In3Al2Sb5 in R3m, Ga substituting for Al (site 2 of 2), 1 in 8; HSE06; calculated widest DOS gap near the Fermi level EF: 0.798 eV; calculated occupied-unoccupied gap: 0.798 eV
AlLiP2S6, Se at the P position in a sheet, 1/8 substitution; sX-LDA (remark: doubtful); calculated widest DOS gap near the Fermi level EF: 1.326 eV
I5In2Tl3 in C2/m; MS1; calculated widest DOS gap near the Fermi level EF: 1.945 eV; calculated occupied-unoccupied gap: 1.945 eV
MnB2SnO6 in R-3, neutral H interstitial, 40-atom cell; r2SCAN+rVV10; calculated widest DOS gap near the Fermi level EF: 0.686 eV; calculated occupied-unoccupied gap: 0.602 eV